Compound, Method, Remark, Enthalpy change of the reaction at 298 K [kJ mol⁻¹], Gibbs free energy of the products relative to the reactants at 100 °C and 1 bar [kJ mol⁻¹], Gibbs free energy of the products relative to the reactants at 200 °C and 1 bar [kJ mol⁻¹], Gibbs free energy of the products relative to the reactants at 300 °C and 1 bar [kJ mol⁻¹], Gibbs free energy of the products relative to the reactants at 400 °C and 1 bar [kJ mol⁻¹]
gas-phase silyl group transfer between In(CH3)3 and SiH4 producing In(SiH3)(CH3)2 and CH4, ωB97M-V//ωB97X-D3(BJ), not checked against measurements, -46.6, -46.7, -46.5, -46.3, -46.0